[r²SCAN+rVV10] 4H-SiC: theoretical smallest direct gap = 3.740 eV [expt.: SiC (3C, F-43m): smallest direct gap = 6.0 eV (298 K)]